[r²SCAN] Sc6Nb2C7 (Fm-3m): shear modulus μ = 130 GPa, E = 315 GPa
[r2SCAN+rVV10] monoclinic barium tin telluride Ba₂SnTe₄ (P2₁): shear modulus μ = 12 GPa, E = 31 GPa